First-principles data

formula & symmetry & theory & result \\
\hline
tetragonal Ce2Hf2O5Se2 & I4/mmm & r²SCAN & basal-plane hole effective mass 2.7 m_0 \\
ScNi12Sn3 & P4/mmm & r²SCAN & principal EFG component Vzz at the Sc site 0.84 ×10²¹ V/m²; ηQ(Sc) 0.00; absolute value of the nuclear quadrupole coupling constant of scandium 4.48 MHz; highest-frequency Sc NQR line 0.961 MHz \\